Calculated properties

compound, functional, remark, result
BaS(100) covered by Ar(100), r2SCAN+rVV10, -, ideal work of separation 0.149 J/m²; shortest nearest-neighbor distance across the interface 3.62 angstrom; interface dipole Δ -0.0924 eV
BiOF(001) with a Pt(100) overlayer, r2SCAN+rVV10 with HSE06 band edges, this method failed a lab check: a barrier's change between two metals on one substrate, Φ_Bn 1.67 eV; Φ_Bp 2.53 eV
Fm-3m ThN(100) on P-3m1 Hf2N2S(01-11), r2SCAN+rVV10 with HSE06 band edges, this method failed a lab check: a barrier's change between two metals on one substrate, Φ_Bn 0.0568 eV; Φ_Bp 1.69 eV
TbN(100)/Cu₂ZnSnS₄(001), r2SCAN+rVV10 with HSE06 band edges, 4f levels left out, valence band offset ΔE_v (positive if lower in Cu₂ZnSnS₄) 0.489 eV; conduction band offset ΔE_c (positive if lower in Cu₂ZnSnS₄) -0.111 eV